Calculated properties

YxSc1−xVO4 (x = 0.5) (I41/a, #88), randomly mixed alloy by r2SCAN => formation energy -3.18 eV/atom
chalcopyrite Ga0.5Al0.5P, migration of the Al interstitial, ion charge: 3, path: the easiest by HSE06 on a learned potential's paths => migration barrier 1.29 eV
Ba2CaBi2 (Cmc21, #36), substitutional C impurity at the Bi site, 4a site at (0, 0.18, 0.74) by r2SCAN+rVV10 with HSE06 band edges => transition level above valence band (0/-1) 0.81 eV, transition level below conduction band (0/-1) 0.55 eV
AlN, complex of a substitutional O impurity at the N site and the N self-interstitial by HSE06 (remark: the host may rearrange around O_N–N_i(+1)) => binding energy (positive if they attract) (O_N(+1) + N_i(0) → O_N–N_i(+1)) 0.30 eV
ZrNiGa (P-62m), neutral Ni vacancy, site 1a at 0 0 0, Ni-rich by r2SCAN => unrelaxed formation energy 1.84 eV, change of net moment 0.0 μB
ferroelectric LiTaO3, neutral Li vacancy, lithium chemical potential at its upper limit by r2SCAN => formation energy 5.57 eV
SrLaGaS4 (010) (P21/m, #11), S termination above SrLaGaS2 by r2SCAN+rVV10 => outer atoms move out from slab middle (S) -0.16 Å
monazite-type LaVO4, substitutional N impurity at the O site, Wyck. 4e, frac. coords [0.34, 0.61, 0.02] by r2SCAN with HSE06 band edges (remark: further charges may be stable) => transition level above valence band (+3/+1) 1.79 eV, transition level below conduction band (+3/+1) 3.36 eV, transition level above valence band (+1/-1) 2.14 eV, transition level below conduction band (+1/-1) 3.01 eV
VRh (100) (P4/mmm, #123), half a plane of Rh termination above V by r2SCAN => work function 4.06 eV
Ho2Ni2Pb (010) (Cmmm, #65), Pb termination above Ho by r2SCAN => work function 4.50 eV
BaVO2(AsO4) (P21/c, #14), (001) surface plane, O termination above BaV, from the bulk band edges by HSE06 => ionization energy 8.31 eV
CuAu-I ordered In0.5Ga0.5As, complex of a substitutional Be impurity at the Ga site and a Ga vacancy, alloy in an ordered configuration by HSE06 (remark: Be_Ga–v_Ga can rearrange into a lower defect; shallow levels aren't counted) => lowest stable charge -3 e